{"compound": "AlVO4", "space_group": "P-421m", "system": "at 8 GPa", "method": "PBEsol", "calculated band gap [eV]": 0.87}
{"compound": "Cu2NF", "space_group": "P-4m2", "system": "biaxially strained by -0.8% in the (001) plane", "method": "PBEsol", "calculated band gap [eV]": 0.00}
{"compound": "ScZr3Si4", "space_group": "Imm2", "system": "biaxially strained by +3% in the (001) plane", "method": "PBE", "calculated band gap [eV]": 0.00}
{"compound": "Ti2CuAl", "space_group": "P4/mmm", "system": "+1% biaxial strain in the (001) plane, other dimensions held", "method": "PBEsol", "calculated band gap [eV]": 0.00}
{"compound": "ordered Ga0.5Al0.5N", "space_group": "P3m1", "method": "GW (G0W0 from LDA)", "calculated band gap [eV]": 4.37}
{"compound": "BaPbTi2O6", "space_group": "R3m", "method": "r2SCAN0", "calculated band gap [eV]": 4.63}
{"compound": "molybdenum diselenide", "system": "atomically thin sheet", "method": "HSEsol", "calculated band gap [eV]": 2.12}
{"compound": "Hf5SiN8", "space_group": "R-3m", "method": "HSE06@PBE", "calculated band gap [eV]": 2.24}